Calculated properties

1. clean AlSb(110), neutral Sn atom on Al's site, 1.61 nm² cell: r2SCAN+rVV10 net atomic charge of Sn from Bader analysis, top layer 0.31 e, Bader atomic charge of Sn in layer 2 0.36 e, Bader partial charge on tin in the 3rd atomic layer 0.37 e, Bader charge of the Sn atom in the fourth atomic layer 0.39 e, Bader charge of Sn in the sixth atomic layer 0.38 e